DFT results

Crystal, Symmetry, Method, Result
hexagonal TaTlS₂, P6₃/mmc, r²SCAN, net magnetization 0.0 μB per atom
Sc2AuSi2, I4/mmm, r²SCAN, ΔE_f -0.5 eV atom⁻¹